DFT (PBEsol) gives rhombohedral BaCaF4 (space group R-3m, #166) (remark: without LO-TO splitting) a highest optical phonon frequency at Γ of 325 cm^-1.